Computed values

Calculations on gaseous BBr2I (name: dibromoiodoborane) with binary-encounter-Bethe (BEB) theory on G0W0 levels//ωB97X-D3(BJ) (remark: not checked against measurements) yield a total electron-impact ionization cross section Q_ion(10 eV) of 0.00601 Å², a total electron-impact ionization cross section Q_ion(12 eV) of 1.04 Å², a total electron-impact ionization cross section Q_ion(15 eV) of 3.67 Å², a total electron-impact ionization cross section Q_ion(20 eV) of 7.71 Å², a total electron-impact ionization cross section Q_ion(30 eV) of 12.5 Å² and a total electron-impact ionization cross section Q_ion(50 eV) of 15.4 Å².

With binary-encounter-Bethe (BEB) theory on G0W0 levels//ωB97X-D3(BJ), we obtain for gaseous WOS (name: oxosulfidotungsten) (remark: not checked against measurements; a ground state's spin is unsure; spin-contaminated) a total electron-impact ionization cross section Q_ion(10 eV) of 0.288 Å², a total electron-impact ionization cross section Q_ion(12 eV) of 1.12 Å², a total electron-impact ionization cross section Q_ion(15 eV) of 2.88 Å², a total electron-impact ionization cross section Q_ion(20 eV) of 5.46 Å², a total electron-impact ionization cross section Q_ion(30 eV) of 8.59 Å² and a total electron-impact ionization cross section Q_ion(50 eV) of 10.7 Å².

With binary-encounter-Bethe (BEB) theory on G0W0 levels//ωB97X-D3(BJ), we obtain for gaseous Ru(OH)3 (name: trihydroxoruthenium) (remark: not checked against measurements) a total electron-impact ionization cross section Q_ion(10 eV) of 0.207 Å², a total electron-impact ionization cross section Q_ion(12 eV) of 0.729 Å², a total electron-impact ionization cross section Q_ion(15 eV) of 2.11 Å², a total electron-impact ionization cross section Q_ion(20 eV) of 4.63 Å², a total electron-impact ionization cross section Q_ion(30 eV) of 8.15 Å² and a total electron-impact ionization cross section Q_ion(50 eV) of 11.3 Å².

With binary-encounter-Bethe (BEB) theory on G0W0 levels//ωB97X-D3(BJ), we obtain for gaseous Mg(NHMe)2 (name: bis(methylamido)magnesium) (remark: not checked against measurements) a total electron-impact ionization cross section Q_ion(10 eV) of 0.703 Å², a total electron-impact ionization cross section Q_ion(12 eV) of 1.56 Å², a total electron-impact ionization cross section Q_ion(15 eV) of 3.27 Å², a total electron-impact ionization cross section Q_ion(20 eV) of 6.65 Å², a total electron-impact ionization cross section Q_ion(30 eV) of 11.2 Å² and a total electron-impact ionization cross section Q_ion(50 eV) of 14.6 Å².